Calculations on TiNbO4(100) surface (I-4m2, No. 119) (7.8 Å film) with DFT (PBEsol) yield an E_vac − EF of 3.85 eV.
Calculations on RuCoSi2(110) surface (P4/mmm, No. 123) (4.1 Å film) with RPBE yield an E_vac − EF of 4.71 eV.
Calculations on Ta2Co(101) surface (I4/mcm, No. 140) (5.7 Å film) with DFT (PBEsol) yield an E_vac − EF of 4.31 eV.
With DFT (r2SCAN), we obtain for YCoC2(010) surface (Amm2, No. 38) (4.5 Å film) an E_vac − EF of 3.95 eV.
Calculations on the (001) surface of CdO (Fm-3m) (16.3 Å film) with PW91 (remark: doubtful) yield an E_vac − EF of 4.84 eV.
Calculations on bcc Fe(001) surface (14.2 Å film) with DFT (LDA) yield an E_vac − EF of 3.80 eV. In the lab, the (001) surface of Fe (Im-3m) shows a work function of 4.68 eV (bcc, single crystal, (001) face).
With DFT (r2SCAN), we obtain for the (110) surface of MoGeSi (I4mm) (11.5 Å film) an E_vac − EF of 4.15 eV.
With DFT (PBEsol), we obtain for Ta2VC3(010) surface (Immm, No. 71) (6.5 Å film) an E_vac − EF of 3.73 eV.